DFT results

LiSc(CO<sub>3</sub>)<sub>2</sub> (space group R-3) by r2SCAN shifted to the HSE06 gap -> refractive index at long wavelengths 1.72, electronic permittivity 2.96, refractive index at 589 nm 1.74, birefringence at long wavelengths 0.199, birefringence at 589 nm 0.209, Abbe number 53
SrSn<sub>3</sub>Se<sub>4</sub> (strontium tin selenide) (space group Cmmm), tin-119 Mössbauer spectra by r2SCAN+rVV10 -> mean isomer shift against CaSnO3 or SnO2 3.82 mm/s